formula	space group	functional	result
orthorhombic Mg₂O₄Pd	Imma, No. 74	DFT (r2SCAN)	D_calc 4.77 g/cm^3; E_hull (compound itself excluded from the hull) 17 meV per atom; cohesion energy 4.63 eV/atom
cubic CrISe	F-43m, No. 216	r2SCAN+rVV10	D_calc 5.31 g/cm^3; cohesion energy 3.36 eV/atom
BiHgSbS4	Cm	r2SCAN+rVV10	D_calc 6.06 g/cm^3; E_hull (compound itself excluded from the hull) 51 meV per atom; cohesion energy 2.93 eV/atom
rhombohedral CsLaS₂	R-3m, No. 166	r2SCAN+rVV10	D_calc 4.32 g/cm^3; E_hull (compound itself excluded from the hull) -128 meV per atom; cohesion energy 4.98 eV/atom
rock-salt LaSb	Fm-3m, No. 225	DFT (PBEsol)	D_calc 6.44 g/cm^3; DOS(E_F) 0.13 per eV per atom
ZnTiN2	I-42d	DFT (r2SCAN)	D_calc 4.91 g/cm^3; E_hull (compound itself excluded from the hull) 11 meV per atom; cohesion energy 4.99 eV/atom
tetragonal F₅NiRb₂	P4/mmm, No. 123	r2SCAN+U	D_calc 3.75 g/cm^3; E_hull (compound itself excluded from the hull) -9 meV per atom
orthorhombic CdCl₂·H₂O	Pnma, No. 62	r2SCAN+rVV10	D_calc 3.48 g/cm^3; cohesion energy 3.14 eV/atom